compound & case & method & remark & mean ICOHP of the intact back bonds to N before the modification (surface Ga bonded to 1 F of the added atoms) [eV] & mean ICOHP of the intact back bonds to N after the modification (surface Ga bonded to 1 F of the added atoms) [eV] \\
\hline
GaN(0001) (0.75 ML NH$_{2}$ and 0.25 ML NH$_{3}$ filling the Ga top sites) + 1.9 HF adsorbed per nm² & 1.05 nm² surface cell & r2SCAN+rVV10 & from a provisional projection; the polar slab has an unscreened field & -5.64 & -5.97 \\